Calculated properties

- amorphous InGaZnO4 with a low mass density of 5.53 g cm⁻³, In atom (with a share of the trapped electrons; neighbours O at 2.11, 2.12 and 2.13 Å; nearest metal In at 2.68 Å; 2.64 Å from the defect) at an O vacancy holding one H (charge -1; as H on metal; the missing O was bonded to 1 In, 1 Ga and 1 Zn; nearest metals Ga at 1.8 Å, Zn at 1.9 Å, In at 2.6 Å, Ga at 2.8 Å and Ga at 3.4 Å): r²SCAN ΔSCF (remark: not checked against measurements; a learned potential made the glass; metals trap two of the electrons, and in HSE06 such forms are almost never as stable as charge +1; without the cell's charged background, about 0.2 eV higher per unit of positive charge) core-level In 3d binding-energy shift (relative to its element's mean in the defect-free film) 0.07 eV